DFT results

Formula	Symmetry	Case	Functional	Remark	Surface energy [J/m^2]
tetragonal AgAl3(110) surface	P4/nmm, tetragonal	4.1 Å thick film	optB86b-vdW	doubtful: it includes the strain energy of another functional's geometry	1.1
tetragonal SrLaSi4(100) surface	I-4m2, tetragonal	6.6 Å thick film	MS-PBEl	doubtful: it includes the strain energy of another functional's geometry	0.9